Calculations on the aqueous equilibrium [Ba(C6H6O7)(H2O)8] ⇌ [Ba(C6H5O7)(H2O)5]⁻ + 3 H2O + H⁺ (ligand, in any protonation state: citrate) with ωB97M-V/SMD//B3LYP-D4 with 12 explicit outer waters (remark: this method missed its lab check; the method's mean absolute error on like measurements is 1.6 log units) yield a pK_a at 25 °C of 5.3 and a standard free energy of reaction (ΔG°_r, 25 °C) of 30.0 kJ/mol.
Calculations on RuCl₂* → RuCl* + Cl* on Al/Ru-terminated RuAl(110) with harmonic transition-state theory on r2SCAN+rVV10//rev-vdW-DF2 (remark: the same calculation in rev-vdW-DF2 missed its lab check on barriers; the barrier may be too low, as DFT didn't follow the whole path; the slab's lower magnetic state isn't used) yield a log10 of the forward rate constant in s⁻¹ at 200 °C of 8.4, a log10 of the forward rate constant in s⁻¹ at 300 °C of 9.1, a log10 of the forward rate constant in s⁻¹ at 400 °C of 9.6 and a 300 °C reverse rate constant per site at unit coverages, log10(k/s⁻¹) of 6.7.
With r²SCAN, we obtain for a Ga atom (bonded to 4 O; 3.38 Å from the defect) at interstitial H (charge +1; as a hydroxyl; nearest metals Ga at 2.4 Å, Zn at 2.7 Å, Ga at 2.8 Å, Zn at 2.8 Å and Ga at 3.4 Å) in amorphous ternary oxide containing gallium and zinc in a mole ratio of 1 to 1 (remark: not checked against measurements; a learned potential made the glass; without the cell's charged background, about 0.2 eV higher per unit of positive charge; with the core hole its sign may differ) an initial-state Ga 1s core-level shift (CLS) from the mean Ga binding energy in the defect-free film of 0.30 eV and a Ga 1s binding energy shift in the initial-state approximation, relative to the same atom without the defect of 0.07 eV.
With optB88-vdW//rev-vdW-DF2, we obtain for the reaction H2* → 2 H* on Co/Si-terminated CoSi(100) precovered with 13.7 Si per nm² (1.17 nm² cell) (remark: the same calculation in rev-vdW-DF2 missed its lab check on clean surfaces' barriers; it binds differently on the clean surface) a ΔΔE_TS (covered − clean, each vs. gas phase) of 0.75 eV.
Calculations on one He atom on free-standing monolayer 1H-MoS2 with a vacancy of one Mo and three of its S neighbours (cut from the upper face) with transition-state theory on RPBE-D3(0) on r2SCAN+rVV10 geometries (remark: not checked against measurements; the defect has reconstructed, with an atom moved to another site; rough, by a factor of ten or more; no tunnelling) yield a common logarithm of the passage rate in s⁻¹ through one opening from gas at 1 bar and 25 °C of -28.0 and a common logarithm of the passage rate in s⁻¹ through one opening from gas at 1 bar and 400 °C of -8.6.
Calculations on an O atom (bonded to 2 Ga and 1 Zn at 1.86 to 1.97 Å) in a-InGaZnO (In:Ga:Zn = 1:4:1) (defect-free, quenched sample 3) with LAK on r2SCAN geometries (remark: such values missed their lab check; a learned potential made the glass; the sign means little, as η is near 1) yield an oxygen-17 quadrupolar coupling C_Q of -4.67 MHz.
With PW6B95-D3(BJ)//ωB97X-D3(BJ), we obtain for the reactant complex of the gas-phase protolysis Zr(NH2)F3 + NH3 → Zr(NH2)2F2 + HF (singlet) (remark: not checked against measurements) a relative enthalpy ΔH at 298 K (isolated reactants taken as zero) of -78.2 kJ/mol.
With HSE06 on r2SCAN geometries, we obtain for an O atom (bonded to 2 In and 2 Zn; 3.93 Å from the defect) at interstitial H (charge +1; as a hydroxyl; nearest metals Zn at 2.4 Å, Zn at 2.4 Å, Zn at 2.6 Å, In at 2.6 Å and In at 2.9 Å) in amorphous ternary oxide containing indium and zinc in a mole ratio of 1 to 3 (remark: such values missed their lab check; a learned potential made the glass) an oxygen-17 quadrupolar coupling C_Q of 2.46 MHz.
With PBEsol, we obtain for a 4-atom Ti cluster on bare GaN(10-10) (lowest form found, unreacted with the surface) (remark: the same calculation in r2SCAN+rVV10 missed its lab check; rests on an intact structure that is metastable against reacting with the surface; the flat form isn't level) an E/atom above the bulk metal of 0.71 eV and a binding energy per atom relative to free atoms (positive = bound) of 5.11 eV.
With PBEsol (partly with r2SCAN force constants) + T-matrix, we obtain for substitutional tin in carbon (No. 227) (neutral) (remark: not checked against measurements; from a small supercell, whose images affect the defect strongly) a lowest resonant phonon-scattering frequency, sharp or broad, from the scattering phase shifts of 6.3 THz.
Calculations on a single C atom inserted into amorphous Ru₇₂B₂₈ (mean over cells, without zero-point energy) with RPBE on rescaled r2SCAN geometries (remark: not checked against measurements; for H in metallic glasses such barriers are mostly above the measured ones; a learned potential made the glass) yield an activation energy for permeation per atom, referenced to carbon in diamond of 1.83 eV.
Calculations on the etch step (*O)3Si(OH) + HF(g) + HF(g) → (*O)3SiF + HF(g) + H2O(g) (HF replacing OH, with a second HF as the proton's relay) on TMS-functionalized amorphous SiO₂ with 2.1 O-TMS groups/nm² and 2.1 OH groups/nm² (at the Si that starts bonded to O at 1.60, O at 1.61, O at 1.62 and O at 1.65 Å, whose 1.62 Å bond breaks, 1.45 nm² cell) with HSE06-D3(BJ)//r2SCAN+rVV10 (remark: not checked against measurements; one patch of a glass that a learned potential made; one site of one small amorphous model) yield a pre-reaction coadsorption energy of the two molecules (negative values indicate binding) of -1.01 eV, an energy of the separated products relative to the separated reactants of -0.07 eV, a ΔE (separated reactants → adsorbed products) of -0.90 eV and an energy to remove the two co-adsorbed product molecules to the gas phase of 0.84 eV.
With rev-vdW-DF2, we obtain for the reaction Mo(C6H6)2* → Mo(cyclo[CCHCHCHCHCH])(C6H6)* + H* on Si-terminated hexagonal MoSi2(10-11) (remark: this method missed its lab check) an E_TS relative to the gas-phase reactant of -0.12 eV.
With rev-vdW-DF2, we obtain for an ordered monolayer of the amine C10H6F17N (R-NH2 → RNH2*, R = 1H,1H,2H,2H-perfluorodecyl) on bare (0001)-oriented titanium surface (2.69 molecules per nm², 1 per cell) (remark: not checked against measurements; r2SCAN+rVV10's magnetism here may be an artefact; without spin, though the layer may be magnetic) a reaction energy per molecule relative to the uncoated surface and gas-phase molecules (negative = favorable) of -1.85 eV and an areal reaction energy ΔE/A (uncoated surface and gas as reference, ΔE < 0 favorable) of -5.0 eV/nm².
With HSE06 ΔSCF on r2SCAN+rVV10 geometries, we obtain for a C atom (in a molecule with no bond to the surface; bonded to 2 H and 2 C) of intact adsorbed (3-aminopropyl)triethoxysilane on NH₂- and NH-covered beta-phase Si₃N₄(0001) (6.0 and 6.0 per nm², respectively) (coverage 0.67 per nm²) (remark: not checked against measurements) a core-level C 1s binding-energy shift (relative to C bonded to 2 H and 2 C in gaseous APTES) of -0.84 eV.
With PW6B95-D3(BJ)//ωB97X-D3(BJ), we obtain for the reactant complex of the gas-phase abstraction Pt(MeCp)(CH3)3 + F → Pt(MeCp)(CH2)(CH3)2 + HF (doublet) (remark: not checked against measurements) a relative enthalpy ΔH at 298 K (isolated reactants taken as zero) of -184.2 kJ/mol.